When K2NiS2 (Ibam, orthorhombic) is calculated with r²SCANh, the magnetization M is 0.00 Bohr magnetons per atom. When ZrBe2 (P63/mmc, hexagonal) is calculated with GGA-PBEsol, the magnetization M is 0.00 Bohr magnetons per atom. We ran r²SCAN on TiBeB (P63/mmc) and found that its magnetization M is 0.00 Bohr magnetons per atom. We ran r²SCAN on Pd5GaBi (P4/mmm) and found that its magnetization M is 0.00 Bohr magnetons per atom. We ran r²SCAN on Ta3B2 (P4/mbm, tetragonal) and found that its magnetization M is 0.00 Bohr magnetons per atom. When Ac2CCl2 (R-3m) is calculated with r²SCAN+rVV10, the magnetization M is 0.00 Bohr magnetons per atom. We ran GGA-PBE on NaPtIn2 (Fm-3m) and found that its magnetization M is 0.00 Bohr magnetons per atom. When Cs2AgCl (R-3m) is calculated with r²SCAN, the magnetization M is 0.00 Bohr magnetons per atom.